According to SevenNet-l3i5 (machine-learned potential), Ba2Mg4P2SbAs in No. 107 has a compression modulus of 36 GPa.